DFT results

tetragonal zinc gallium aluminum selenide (ZnGaAlSe4) (I-4, No. 82) (under 0.5 GPa) was studied in GGA-PBEsol (remark: without LO-TO splitting), where its top optical phonon equals 369 cm⁻¹.